Computed values

Compound; Space group; Functional; Density [g/cm^3]; Signed distance to the hull of all other phases (positive above) [meV atom⁻¹]; DOS at the Fermi level [per eV per atom]
VMoC; P3m1; PBEsol; 7.70; 58; 0.47